DFT results

When CrMn2Fe5 (space group I4/mmm, tetragonal) is calculated with r2SCAN, the net magnetic moment μ is 2.02 Bohr magnetons per atom.

We ran r2SCAN on Ta2Ru3In (space group P4/mmm, tetragonal) and found that its net magnetic moment μ is 0.06 Bohr magnetons per atom.

When K3Sr2NpO6 (space group C2/m, monoclinic) is calculated with r2SCAN, the net magnetic moment μ is 0.17 Bohr magnetons per atom.

We ran r2SCAN on Eu3Ga5 (space group Cmcm) and found that its net magnetic moment μ is 0.00 Bohr magnetons per atom.